RPBE on rescaled r2SCAN geometries run on CoSi2 (space group Fm-3m), neutral Co vacancy, removed Co referred to the pure element (remark: not checked against measurements) finished: defect formation energy = 2.07 eV